DFT results

Q: What does LDA give for ScIn$_2$S$_4$ (Imma)?
A: The average DOS within approximately ±0.4 eV of the Fermi level is 0.400 states/eV per atom.

Q: What does PBEsol give for a neutral In-on-Hg antisite (11-fold site) in Ba3Hg10In (C2/m) (28-atom cell)?
A: The average DOS within approximately ±0.4 eV of the Fermi level is 0.472 states/eV per atom.

Q: What does PBEsol give for LaZnGa$_3$ (I$\bar{4}$m2) (remark: doubtful: it relaxed to a cell whose proportions differ from the given one's by over 8%)?
A: The average DOS within approximately ±0.4 eV of the Fermi level is 0.302 states/eV per atom.

Q: What does HSE12s give for Bi substituting for Nb in Hf2NbS3Te3 (P3m1) (1 in 4)?
A: The average DOS within approximately ±0.4 eV of the Fermi level is 0.248 states/eV per atom.

Q: What does HSE06 give for Sn substituting for V in V3Cr4 (R-3) (1 in 12)?
A: The average DOS within approximately ±0.4 eV of the Fermi level is 0.575 states/eV per atom.

Task: estimate the PBEsol result for Hf$_2$Zr$_2$C$_3$O (R$\bar{3}$m).
Answer: average DOS within approximately ±0.4 eV of the Fermi level 0.285 states/eV per atom

Q: What does r²SCAN+SOC give for In at the Nb position in Nb$_3$Te$_4$ (P6$_3$/m) (1 in 18)?
A: The average DOS within approximately ±0.4 eV of the Fermi level is 0.391 states/eV per atom.

Task: estimate the AM05+U result for HoNi₄Au (No. 216).
Answer: average DOS within approximately ±0.4 eV of the Fermi level 1.209 states/eV per atom, spin polarization ratio near the Fermi energy 7.42 % and maximum spin magnetic moment on a single atom 3.970 Bohr magnetons

Task: estimate the HSE06 result for a neutral vacancy on the Bi sublattice in Ag$_2$In$_3$Bi (Fmm2) (36-atom cell).
Answer: average DOS within approximately ±0.4 eV of the Fermi level 0.355 states/eV per atom

Task: estimate the SG4 result for a neutral Ni-on-Ru antisite in Sc2RuNi (Fm-3m) (32-atom cell).
Answer: average DOS within approximately ±0.4 eV of the Fermi level 0.506 states/eV per atom

Task: estimate the r2SCAN result for CrTi$_2$ZrN$_4$ (P4/mmm).
Answer: average DOS within approximately ±0.4 eV of the Fermi level 0.412 states/eV per atom, spin polarization ratio near the Fermi energy 3.26 % and maximum spin magnetic moment on a single atom 2.705 Bohr magnetons

Task: estimate the OFR2 result for a neutral vacancy on the Nb sublattice in Nb$_4$AlB (P4/mcc) (24-atom cell).
Answer: average DOS within approximately ±0.4 eV of the Fermi level 0.670 states/eV per atom

Q: What does HSE06 give for Ga substituting for Si (6-fold site) in BaAu6Si8 (R-3) (1 in 16)?
A: The average DOS within approximately ±0.4 eV of the Fermi level is 0.303 states/eV per atom.

Task: estimate the MVS result for a neutral Zr antisite on the Ir site in CaZrIr$_2$ (P4/mmm) (32-atom cell).
Answer: average DOS within approximately ±0.4 eV of the Fermi level 0.431 states/eV per atom

Task: estimate the LAK result for NbB (Fm$\bar{3}$m).
Answer: average DOS within approximately ±0.4 eV of the Fermi level 0.196 states/eV per atom

Q: What does LDA give for Al at the Ga position (10-fold site) in BaZn$_2$Ga$_6$ (P4/mmm) (1 in 24) (remark: doubtful)?
A: The average DOS within approximately ±0.4 eV of the Fermi level is 0.338 states/eV per atom.

Q: What does N12 give for Hf$_5$Ga$_2$Sb (Fmmm)?
A: The average DOS within approximately ±0.4 eV of the Fermi level is 1.020 states/eV per atom.

Q: What does r2SCAN give for HfRhNi$_2$ (P4/mmm)?
A: The average DOS within approximately ±0.4 eV of the Fermi level is 0.535 states/eV per atom, the spin polarization ratio near the Fermi energy is -49.25 % and the maximum spin magnetic moment on a single atom is 0.348 Bohr magnetons.

Task: estimate the SCAN+rVV10 result for Mg substituting for Ta in Ta3Sn (Pm-3n) (1 in 24).
Answer: average DOS within approximately ±0.4 eV of the Fermi level 0.807 states/eV per atom

Task: estimate the PBEsol result for Li at the Hf position (13-fold site) in Hf$_5$Te$_4$ (I4/m) (1 in 15).
Answer: average DOS within approximately ±0.4 eV of the Fermi level 0.594 states/eV per atom

Task: estimate the HSE12s result for TiCoAl (I4mm).
Answer: average DOS within approximately ±0.4 eV of the Fermi level 0.609 states/eV per atom

Task: estimate the HSE12 result for F at the N position in LaRh$_2$Si$_2$N (I4/mmm) (1 in 5).
Answer: average DOS within approximately ±0.4 eV of the Fermi level 0.210 states/eV per atom

Task: estimate the r²SCAN+SOC result for Sb at the Sn position in MgSc$_2$Sn (P4/mmm) (1 in 8).
Answer: average DOS within approximately ±0.4 eV of the Fermi level 0.926 states/eV per atom

Task: estimate the LDA result for Nb substituting for Ta (site 1 of 2) in HfTa3C4 (I4/mmm) (1 in 12).
Answer: average DOS within approximately ±0.4 eV of the Fermi level 0.295 states/eV per atom